Computed values

Q: What does RPBE give for boundary diffusion of Al along the Σ13 (510)[001] symmetric tilt GB in body-centered cubic Mo (remark: the same calculation in r2SCAN missed its lab check)?
A: The excess energy of Al on a substitutional site over the most favorable Al configuration there is 0.00 eV, the energy of the Al–vacancy complex on Mo sites above the most stable Al configuration there is 1.07 eV and the relative stability of the Al interstitial/interstitialcy (energy above the lowest-energy Al state there) is 0.75 eV.